{"formula": "tetragonal TaTiO4", "sg": "P-42_1m, #113", "case": "(001) biaxial strain, ε = -2.25%", "xc": "GGA-PBEsol", "net magnetization [Bohr magnetons per atom]": 0.16}
{"formula": "rhombohedral Co12Fe5Y2", "sg": "R-3m, #166", "xc": "GGA-PBE", "net magnetization [Bohr magnetons per atom]": 1.54}